Calculated properties

formula; symmetry; system; functional; remark; result
Al(CH3)3 adsorbed on the Rh(111) surface precovered with 7.0 × 10^14 CH3/cm²; -; 1.01 nm² of surface per periodic cell; rev-vdW-DF2; -; longest intra-adsorbate Al-C bond length 1.98 Å
h-boron nitride; P63/mmc; Sr on the B site (Sr_B), Δμi = 0 for all elements, relative to the elemental phases; rev-vdW-DF2 with HSE06 band edges; "not converged with the cell's size; not checked against measurements"; "energy of defect formation with the Fermi level at the gap centre 5.69 eV; most stable charge state with the Fermi level at midgap -1 e"
silicon (100)-(2×1) with a single fluorine on each dimer atom; -; etch step (*Si)2(*SiF)Si• + PF5(g) → (*Si)2(*SiF)SiF + PF4(g) (the dangling bond taking F from PF5), simulation cell with a 1.18 nm² cross-section parallel to the surface; RPBE//r2SCAN+rVV10; "not checked against measurements; includes a rearrangement after desorption; its electronic state is in doubt"; product desorption energy -1.45 eV
TiCl4 adsorbed on hydroxylated monoclinic HfO2(-111), with 2.3 terminal OH and 2.3 bridging OH per nm²; -; coverage 0.76 per nm², intact; r2SCAN+rVV10; a bond of the surface opens; "closest bonding distance of adsorbate Cl to surface Hf 2.60 Å; closest bonding distance of adsorbate Ti to surface O 1.75 Å; shortest O-H···Cl hydrogen bond length, from surface H to acceptor Cl 2.49 Å; largest change in Ti-Cl bond length on adsorption 0.340 Å"
O dangling bond (backed by one Hf) near the interface of amorphous HfO2 on monolayer WSe2; -; 1.3 Å into the amorphous HfO2 from interface 1, Fermi level at the VBM of monolayer WSe2, against H2 molecules; r2SCAN+rVV10; "one site in one model; not checked against measurements"; "defect formation energy from the H-passivated site, charge state +1 2.98 eV; defect formation energy from the H-passivated site, charge state 0 3.10 eV; defect formation energy from the H-passivated site, charge state -1 2.72 eV"
thorium at the coincidence-lattice interface of iridium (111) with the tantalum-terminated (0001) face of WC-type TaN; -; interfacial solute density of one atom per 1.02 nm², 16:13 surface cells in coincidence at 13.9°, TaN side strained by 2.7% and 2.7%; PBEsol; "the same calculation in r2SCAN missed its lab check; an idealized interface, with no sites tried inside the TaN; the conductor would break within itself first"; solute-induced change in the work of separation per solute atom in the Rice-Wang model, solute on the TaN side after fracture (negative = embrittling) -0.62 eV
an O vacancy in amorphous In-Ga-Zn oxide (In:Ga:Zn = 2:1:1); -; mean over sites; HISS; "a learned potential made the glass; not checked against measurements; some of its traps are shallow in r2SCAN, and may ionise in a larger cell"; "trap depth Ec − Et (+2/0) 0.05 eV; EC − ε(+2/0) after any downhill hop in each charge state -0.13 eV; +2/0 transition level below the conduction band, with both charges kept at one site 0.32 eV"
[MoO2F(OH)(H2O)2](aq); -; oct., spin mult. 1; ωB97M-V/SMD//B3LYP-D4 with 12 explicit outer waters; -; total outer-water charge (IAO) 0.21 e